r2SCAN+D3(BJ) run on WNb2TiC2 (space group Pm, #6) finished: density of states within about 0.4 eV of the Fermi level = 0.451 states/eV per atom